Computed values

r2SCAN+rVV10 gives a-Al-La-O (cation ratio Al:La = 60:40) (remark: a learned potential made the glass) a high-frequency dielectric constant of 3.43 and a zero-frequency dielectric constant of 14.7.
r2SCAN+rVV10 gives amorphous indium silicon zinc oxide (Si/(In+Si+Zn) = 0.19, Zn/(In+Si+Zn) = 0.09) (remark: a learned potential made the glass) a density (d) of 5.923 g/cm3, a Young's modulus E of 99.444 GPa, a mean number of nearest neighbours around a cation of 5.197, an average bond distance of 2.067 Å and a ΔEf of -2.028 eV/atom.
r2SCAN+rVV10 predicts that amorphous silicon aluminum phosphorus oxide (Al/(Si+Al+P) = 0.38, P/(Si+Al+P) = 0.11) (remark: a learned potential made the glass) has a harmonic specific heat at 100 K of 0.257 J g⁻¹ K⁻¹, a harmonic specific heat at 150 K of 0.414 J g⁻¹ K⁻¹, a harmonic specific heat at 200 K of 0.547 J g⁻¹ K⁻¹, a harmonic specific heat at 250 K of 0.659 J g⁻¹ K⁻¹, a harmonic specific heat at 300 K of 0.751 J g⁻¹ K⁻¹ and a harmonic specific heat at 400 K of 0.889 J g⁻¹ K⁻¹.
r2SCAN+rVV10 predicts that amorphous Sc-doped Al2O3 (8 cation % Sc) (remark: a learned potential made the glass) has a harmonic specific heat at 500 K of 0.993 J g⁻¹ K⁻¹ and a harmonic specific heat at 600 K of 1.05 J g⁻¹ K⁻¹.
DFT-r2SCAN gives Al on In's site in amorphous In2O3 (mean over sites) (remark: the same calculation in HSE06 failed its lab check; a learned potential made the glass) a (0/+1) CTL above the VBM of -0.07 eV.
r2SCAN+rVV10 gives a-Ca16.6O55.7Al18Ba3Y1.5B3.2Mg2 (remark: a learned potential made the glass) an average Z*(Al) of 2.51 e, an average Z*(B) of 1.98 e, an average Z*(Ba) of 2.62 e, an average Z*(Ca) of 2.32 e, an average Z*(Mg) of 1.94 e and an average Z*(O) of -1.93 e.
DFT-r2SCAN predicts that Fe-P-B metallic glass (18 at.% P and 8 at.% B, balance Fe) (remark: a learned potential made the glass) has a mass per unit volume of 7.03 g/cm3.
DFT-r2SCAN gives a-Co-B-Si (31 at.% B and 11 at.% Si, balance Co) (remark: a learned potential made the glass) a density (d) of 7.424 g/cm3, an average atomic coordination of 11.51, an average bond distance of 2.331 Å and a ΔEf of -0.092 eV/atom.
r2SCAN+rVV10 predicts that amorphous Ti53Ta36Al11 oxide (remark: a learned potential made the glass) has a harmonic specific heat at 500 K of 0.533 J g⁻¹ K⁻¹ and a harmonic specific heat at 600 K of 0.554 J g⁻¹ K⁻¹.
DFT-r2SCAN predicts that amorphous titanium niobium oxide (Nb/(Ti+Nb) = 0.43) (remark: a learned potential made the glass) has a zero-frequency dielectric constant of 27.476.
DFT-r2SCAN gives the Co(i) defect in a-Si4N2O5 (EF = E_VBM, μ_Co = E(fcc Co) per atom, average over sites) (remark: the same calculation in HSE06 failed its lab check in oxides; a learned potential made the glass) an E_form for charge state +2 of 0.51 eV, an E_form for charge state +1 of 0.72 eV and an E_form for charge state 0 of 2.82 eV.
r2SCAN+rVV10 gives a-Te-Si-As (23 at.% Si and 17 at.% As, balance Te) (remark: a learned potential made the glass; this method failed its lab check; its conductivities tend to be low) a thermal conductivity (Allen-Feldman, 300 K) of 0.117 W m⁻¹ K⁻¹ and a 300 K thermal diffusivity of 0.103 mm²/s.
r2SCAN+rVV10 predicts that amorphous silicon magnesium aluminum oxide (Mg/(Si+Mg+Al) = 0.29, Al/(Si+Mg+Al) = 0.07) (remark: a learned potential made the glass) has a harmonic specific heat at 500 K of 1.00 J g⁻¹ K⁻¹ and a harmonic specific heat at 600 K of 1.06 J g⁻¹ K⁻¹.
r2SCAN+rVV10 predicts that a-Sb-Te-Se (35 at.% Te and 10 at.% Se, balance Sb) (remark: a learned potential made the glass; this method failed its lab check; its conductivities tend to be low) has a thermal conductivity at 100 K from Allen-Feldman theory of 0.152 W m⁻¹ K⁻¹, a thermal conductivity at 150 K from Allen-Feldman theory of 0.159 W m⁻¹ K⁻¹, a thermal conductivity at 200 K from Allen-Feldman theory of 0.161 W m⁻¹ K⁻¹, a thermal conductivity at 250 K from Allen-Feldman theory of 0.162 W m⁻¹ K⁻¹, a thermal conductivity at 400 K from Allen-Feldman theory of 0.164 W m⁻¹ K⁻¹ and a thermal conductivity at 500 K from Allen-Feldman theory of 0.164 W m⁻¹ K⁻¹.
DFT-r2SCAN gives Co-Fe-Zr-Nb metallic glass (21 at.% Fe, 17 at.% Zr and 12 at.% Nb, balance Co) (remark: a learned potential made the glass) a mass per unit volume of 8.15 g/cm3.
r2SCAN+rVV10 gives amorphous Si86C14 at 2.503 g/cm³ (remark: a learned potential made the glass) a hydrostatic pressure of -0.1 GPa.